Computed values

formula & space group & system & method & remark & result \\
\hline
beta-Si3N4 & - & Y_Si, charge +1, spin 1, about Cs symmetry, nucleus: Si with 4 N at 1.69 to 1.78 Å, 1.78 Å from the atom with the most spin & DD-PBE0 on HSE06 geometries & - & spin density integrated over the atom's Voronoi cell -0.003 electrons \\
gaseous PMe3 & - & name: trimethylphosphine & ωB97X-D3(BJ) & - & zero point energy (ZPE) 3.090 eV \\
lone Bi adatom on H/Si(111) with every first-layer Si atom bearing one H & - & adsorption only, no surface reaction & HSE06+D3(BJ)//r²SCAN+rVV10 & the same calculation in r2SCAN+rVV10 missed its lab check; rests on an intact structure that is metastable against reacting with the surface & adsorption energy relative to the isolated gas-phase atom (positive = exothermic) 0.32 eV \\
magnesium–lanthanum neutral-atom pair in isolation & - & for the lowest-energy unrestricted determinant found & scalar-relativistic CCSD(T) & unlike r2SCAN's & net number of unpaired electrons at 0.7 Å 3; net number of unpaired electrons at 1.1 Å 3; net number of unpaired electrons at 1.2 Å 3; net number of unpaired electrons at 1.5 Å 1; net number of unpaired electrons at 1.6 Å 1 \\
Si-N scission intermediate (SiCN model cluster: Si(OH)3-NHCH3, etchant: HF, solvent: water) & - & 3 further explicit waters, etchant at 1 mol/L, associative path; at this point: adduct & ωB97M-V/SMD//B3LYP-D4 & - & Si-N WBO (bond to leaving group) 0.43; IAO charge on the central Si atom 1.91 e; IAO charge on the leaving N -0.62 e; Si-F WBO (newly formed bond) 0.51 \\
layered hexagonal GaN with buckling suppressed by constraint & - & +1% biaxial strain relative to the wurtzite phase's (0001) plane & r²SCAN+rVV10 & not checked against measurements & relative energy (wurtzite film = 0) 534.7 meV per formula unit \\
monoclinic HfO2 & - & Sr_Hf, spin-polarized, total moment 1 μB at charge state +1 and 0 μB at charge state 0, not the lowest-energy structure but a metastable one at charge state 0 & DD-r²SCAN & such values missed their lab check & vertical optical emission energy, conduction band to defect, charge +1 before capture 3.96 eV \\
clean (110) facet of W & - & benzoic acid adsorbed, cell footprint 1.13 nm² & rev-vdW-DF2//r²SCAN+rVV10 & this method missed its lab check on desorption & molecular adsorption energy (negative if bound) -3.76 eV \\
cubic rocksalt (B1) GaN with calcium and zirconium substituting 12.5% and 12.5% of the cations, respectively & - & no applied stress, one SQS realization with cell contents Ga36Ca6Zr6N48 & r²SCAN+rVV10 & - & cell volume normalized per cation site 22.14 Å³ \\
Ca5Ir & Pnma & structure optimized with r2SCAN, axes chosen so that b > a > c & HSE06 hybrid DFT & - & ⟨vF⟩ 4.64 ×10⁵ m/s \\
PCl3-adsorbed hydroxylated m-ZrO2 (-111) surface, 4.5 bridging OH groups/nm² & - & molecularly adsorbed at 0.75 per nm² & ωB97M-V//r²SCAN+rVV10 & not checked against measurements; at best metastable, as a reacted form is lower in r2SCAN+rVV10 & binding energy to the surface (negative if bound) -0.83 eV \\
loss of Cl⁻ from NbFCl2 on gas-phase electron attachment to leave neutral NbFCl & - & - & CCSD(T)//ωB97X-D3(BJ) & not checked against measurements & thermochemical onset at 0 K 0.83 eV \\
gas-phase dissociative electron attachment e⁻ + SbMe2 → SbMe⁻ + CH3 & - & - & PBE0-D3(BJ)//ωB97X-D3(BJ) & not checked against measurements & thermochemical onset at 0 K 1.29 eV \\
periclase (MgO) & - & H_i, N_defect = 1e20 cm^-3, charge state +1, free-carrier scattering omitted & r²SCAN + T-matrix and Boltzmann transport & this method missed its lab check on dopants that give free carriers; the defect's scattering is probably a little low & lattice contribution to thermal conductivity at room temperature including boundary scattering with Lb = 20 nm 17.1 W/(m·K); lattice contribution to thermal conductivity at room temperature including boundary scattering with Lb = 100 nm 26.3 W/(m·K); lattice contribution to thermal conductivity at room temperature including boundary scattering with Lb = 1000 nm 34.8 W/(m·K) \\
elementary step SiH2Cl2* → SiHCl2* + H* over Co/Si-terminated CoSi(100) with 20.5 Co adatoms per nm² & - & 1.17 nm² of surface per periodic cell & RPBE//rev-vdW-DF2 & the saddle is mainly another motion than the bond's breaking; further bonds break past the saddle & saddle-point energy with respect to the gaseous reactant 0.36 eV \\
Cl-covered Ta(110) (3.3 Cl atoms per nm² on the terrace) & - & etch step *TaCl + *Cl → TaCl2(g) (the Ta is an adatom, and takes Cl from the terrace), simulation cell with a 1.23 nm² cross-section parallel to the surface & transition-state theory on rev-vdW-DF2//r²SCAN+rVV10 & not checked against measurements; the products lie above the transition state & log10 of the barrier-crossing rate constant in s⁻¹ at 25 °C 7.3; log10 of the barrier-crossing rate constant in s⁻¹ at 250 °C 9.8; log10 of the barrier-crossing rate constant in s⁻¹ at 600 °C 11.1 \\